Calculated properties

CoGeLa$_2$Si in Cm by BEEF-vdW (remark: doubtful: it includes the strain energy of another functional's geometry) -> mixing enthalpy with respect to C2/m La$_2$CoGe$_2$ and C2/m La$_2$CoSi$_2$ 2.391 meV per atom